At the rev-vdW-DF2//r²SCAN+rVV10 level, tetrakis(dimethylamido)hafnium adsorbed on a full inhibitor layer of methanesulfonic acid (bound by MeSO3H + OH* → CH3SO3* + H2O; 3.4 per nm²) on amorphous SiO2 with 4.1 OH/nm² (surface cell area 1.45 nm²) (remark: not checked against measurements; one patch of a glass that a learned potential made; the adsorbed precursor has a lower state, perhaps behind a barrier; the slab has a lower form) shows a molecular adsorption energy (negative if bound) of -0.73 eV.

At the rev-vdW-DF2//r²SCAN+rVV10 level, bis(ethylbenzene)molybdenum adsorbed on a full inhibitor layer of butanethiol (bound by BuSH → C4H9* + S* + ½ H2; 2.7 per nm²) on clean W(110) surface (surface cell area 1.48 nm²) (remark: not checked against measurements; a structure isn't fully relaxed) shows a molecular adsorption energy (negative if bound) of -0.84 eV.

At the HSE06-D3(BJ)//r²SCAN+rVV10 level, MoO2Cl2 adsorbed on a full inhibitor layer of pinacolborane (bound by HBpin + H* → BC6H12O2* + H2; 1.7 per nm²) on amorphous Si3N4 with 4.3 NH2 and 4.3 NH per nm² (1.16 nm² cell) (remark: not checked against measurements; one patch of a glass that a learned potential made; the slab has a lower form) shows a molecular adsorption energy (negative if bound) of -1.08 eV.